{"compound": "BeBaSi₂Te₆", "space_group": "P1, #1", "method": "r2SCAN meta-GGA", "ΔH_f [eV/atom]": -0.57}
{"compound": "natisite-type lithium titanium silicate", "system": "gap: G0W0", "method": "the Bethe-Salpeter equation (on r2SCAN's bands)", "S_1 exciton binding energy (BSE) [eV]": 1.690, "energy separation from S_1 to the first bright excitonic state [meV]": 497, "energy difference ΔE between the first non-dark singlet state and the lowest singlet state [meV]": 497, "total oscillator strength of the first bright excitonic transition [per nm³]": 1.50, "lowest bright exciton oscillator strength for optimally polarised light [per nm³]": 2.3, "singlet–triplet energy gap ΔE_ST [meV]": 337.8}
{"compound": "CaLi₃SiN₃", "space_group": "C2/m, #12", "method": "r2SCAN meta-GGA", "mass density [g/cm3]": 2.68, "E_coh per atom [eV/atom]": 4.29}
{"compound": "AlCdGeN₃", "space_group": "Cc, #9", "method": "HSEsol", "magnetic moment [μB per atom]": 0.00}
{"compound": "CoThC₂", "space_group": "Amm2, #38", "method": "r2SCAN meta-GGA", "volume [Å^3/atom]": 13.1}
{"compound": "Cr₂YLu₅O₁₂", "space_group": "P1, #1", "method": "DFT (PBEsol)", "computed E_gap [eV]": 1.82}
{"compound": "VLi₂IO₇", "space_group": "P1̄, #2", "method": "r2SCAN+U", "incompressibility [GPa]": 70}
{"compound": "pilsenite (Bi4Te3)", "space_group": "R-3m", "method": "rev-vdW-DF2", "magnetic moment [μB per atom]": 0.00}
{"compound": "Mn4RuAu", "space_group": "P4/mmm", "method": "r2SCAN meta-GGA", "magnetic moment [μB per atom]": 0.00}
{"compound": "FeBiSiO₅", "space_group": "C2/c, #15", "method": "r2SCAN meta-GGA", "ΔH_f [eV/atom]": -2.05}
{"compound": "CeRbSe₄", "space_group": "P4/nbm, #125", "method": "r2SCAN meta-GGA", "elastic shear modulus [GPa]": 19, "elastic modulus (E) [GPa]": 48}
{"compound": "AlMnI₅", "space_group": "C2/c, #15", "method": "r2SCAN+U+rVV10", "maximum atomic magnetic moment μ_max [μ_B]": 4.58, "magnetisation μ_0M [T]": 0.00, "energy of the lowest non-ferromagnetic order relative to the ferromagnetic state [meV per magnetic atom]": -9}